DFT results

## SnGeSe2 [P4/mmm]
LDA results
volume: 23.4 Å³/atom

## Hf3S4Se2 [P-3m1], -1% biaxial strain in the (0001) plane
rev-vdW-DF2 results
volume: 22.6 Å³/atom

## In2PAs [R3m]
r²SCAN+D3(BJ) results
volume: 26.7 Å³/atom

## PbMgSSe [P63mc]
rev-vdW-DF2 results
volume: 27.3 Å³/atom

## MnHgS2 [Cm], -0.8% (001) biaxial strain
PBE results
volume: 23.7 Å³/atom

## Sn2S2SeTe [P3m1], -2% (0001) biaxial strain
PBE+D3(BJ) results
volume: 24.6 Å³/atom

## Ta2NbN3 [Imm2], +2.4% uniaxial strain along [001]
PBEsol results
volume: 10.8 Å³/atom

## Cs2IBr [Fm-3m]
PBEsol results
volume: 42.4 Å³/atom

## Co3V4LuO12 [C2/m]
PBE+U results
volume: 10.3 Å³/atom

## W2Ta2Se5Te3 [P3m1]
rev-vdW-DF2 results
volume: 23.2 Å³/atom

## LaTiO2Se [P4/mmm]
PBE results
volume: 16.6 Å³/atom

## Sn2GeSi [Pm]
PBE results
volume: 28.9 Å³/atom